Computed values

Q: What does DFT (r2SCAN) give for SrCaPd2Ga4 (Amm2)?
A: The density of states at the Fermi level is 0.44 per eV per atom.

Q: What does DFT (r2SCAN) give for Al1 Ga2 Ir3 (P4/mmm)?
A: The density of states at the Fermi level is 0.24 per eV per atom.

Q: What does DFT (r2SCAN) give for Mn1 Pd1 Ti4 (P4/mmm)?
A: The density of states at the Fermi level is 1.07 per eV per atom.

Task: estimate the DFT (r2SCAN) result for Nb2Ga3 (P4/m).
Answer: density of states at the Fermi level 0.47 per eV per atom

Q: What does DFT (r2SCAN) give for Ca2RhPt3Sb4 (P-4m2)?
A: The density of states at the Fermi level is 0.58 per eV per atom.

Q: What does r2SCAN+rVV10 give for Ba4 S3 (R-3m)?
A: The density of states at the Fermi level is 0.29 per eV per atom.

Task: estimate the DFT (r2SCAN) result for Co5 Ga6 Ni1 (Cmmm).
Answer: density of states at the Fermi level 0.24 per eV per atom

Q: What does DFT (r2SCAN) give for Al3 N3 Sc2 Ti4 (C2/c)?
A: The density of states at the Fermi level is 0.41 per eV per atom.